Q: What does r2SCAN+rVV10 give for wurtzite GaN with Mg on 8.33% of the cation sites and Zr on 8.33% of the cation sites (stress-free, one quasi-random Ga40Mg4Zr4N48 cell, uniform polarization reversal through the layered hexagonal structure) (remark: this method missed its lab check; real films switch at far lower fields)?
A: The intrinsic coercive field from the path's steepest slope (forward) is 31.0 MV/cm and the intrinsic coercive field from the path's steepest slope (backward) is 29.6 MV/cm.

Task: estimate the optB88-vdW on rev-vdW-DF2 geometries result for an ordered monolayer of the thiol C12H10S (R-SH → RS* + ½ H2, R = biphenyl-4-yl) on clean molybdenum (110) surface (4.77 molecules per nm², 2 per cell) (remark: not checked against measurements).
Answer: reaction energy per molecule (from the uncoated surface and the gas, negative if favourable) -3.40 eV